DFT-PBEsol gives tetragonal La₅GeSe₄ (space group I4/m, #87) a DOS within ~0.4 eV of EF of 0.491 states/eV per atom.

mBEEF predicts that tetragonal Zr₃SnO₈ (zirconium tin oxide) (space group I-42m, #121) (remark: doubtful: the cell and its end members may not have kept one structure) has a ΔH_mix relative to ZrO₂ (P42/nmc) and SnO₂ (P42/nmc) of -5.265 meV/atom.

r²SCAN+SOC predicts that tetragonal ordered Hf₀.₆Ti₀.₄N (space group I4/mmm, #139) has a DOS within ~0.2 eV of EF of 0.391 states/eV per atom.

DFT-PBEsol predicts that the monoclinic intermetallic Rh₂CuAl₈(010) surface (space group C2/m, #12) (13.6 Å film) has an electron work function of 4.38 eV.

r²SCAN+D3(BJ) predicts that the point defect Se_Mo⁰ (next to 6 S) in hexagonal WMo₃S₄Se₄ (space group P-6m2, #187) (36-atom cell) has an average outward breathing displacement of the defect's nearest neighbours of 0.129 Å and a max. displacement of host atoms of 0.175 Å.

DFT-r2SCAN gives the point defect Sr_K in cubic K₂HfTaO₆ (potassium hafnium tantalum oxide) (space group Fm-3m, #225) (1 in 8) a DOS within ~0.4 eV of EF of 0.420 states/eV per atom.

r²SCAN+D3(BJ)-ATM predicts that rhombohedral Y₃MoO₆ (yttrium molybdenum oxide) (space group R-3, #148) has a highest spin moment of any atom of 1.980 Bohr magnetons.

DFT (LDA) predicts that orthorhombic Ti₂VTa₃Ge₃ (titanium vanadium tantalum germanide) (space group Amm2, #38) has a DOS within ~0.4 eV of EF of 0.819 states/eV per atom.

vdW-DF3-opt1 gives Ti3NbC2N2 (space group Cmmm) a DOS within ~0.4 eV of EF of 0.366 states/eV per atom.

r²SCAN+D3(BJ) gives the point defect As_Sb⁰ (site 3 of 5) in triclinic In₇PAsSb₅ (space group P1, #1) (28-atom cell, from the pure elements) (remark: doubtful: it includes the strain energy of another functional's geometry) a defect formation enthalpy ΔHf of -0.18 eV.

DFT-PBEsol predicts that the point defect Zn_La⁰ in tetragonal intermetallic La₂Zn₄GaAl₃ (space group P-4m2, #115) (30-atom cell, from the pure elements) has a defect formation enthalpy ΔHf of 4.07 eV.

r²SCAN+D3(BJ) gives the point defect N_S (site 6 of 10) in trigonal ZrTi₂Sn₂S₁₀ (zirconium titanium tin sulfide) (space group P3m1, #156) (1 in 30) a lattice parameter a of 3.561 Å, a c of 29.01 Å, an average of the 3 shortest interatomic distances from the doping site of 2.172 Å and a per-atom volume change ΔV/V0 of -0.957 %.

EAM (force field) gives monoclinic intermetallic W₅Al (space group C2/m, #12) a K0 of 231 GPa.

DFT-HSE06 predicts that the point defect Fe_Mo (site 1 of 2) in trigonal Mo₂SnS₆ (molybdenum tin sulfide) (space group P3m1, #156) (1 in 8) (remark: doubtful: the moment doesn't fit the electron count, so bands are partly filled on this k-mesh) has a calculated energy gap between occupied and unoccupied states of 0.000 eV, a total spin moment per cell of 2.5 Bohr magnetons and a highest spin moment of any atom of 3.276 Bohr magnetons.

DFT-r2SCAN gives an ultrathin sheet of monoclinic TaWO₄ (tantalum tungsten oxide) (space group Cm, #8) (1 layer) an electron work function of 7.31 eV.

DFT-PBEsol gives the (10-10) surface of Cd5ZnS2Se4 (space group P31m) (12.6 Å film) a surface energy γ of 0.35 J/m².